Simulation summary

Calculations on the Cu_i–Zr_Hf center in monoclinic HfO2 (charge +1, atom: O with 1 Cu at 1.97 Å, 2 Hf at 2.14 to 2.16 Å and 1 Zr at 2.15 Å, 2.0 Å from the defect) with r2SCAN yield a ground-state Bader charge of O of -1.30 e and a Bader charge difference Δq of O (defective minus pristine crystal) of 0.00 e.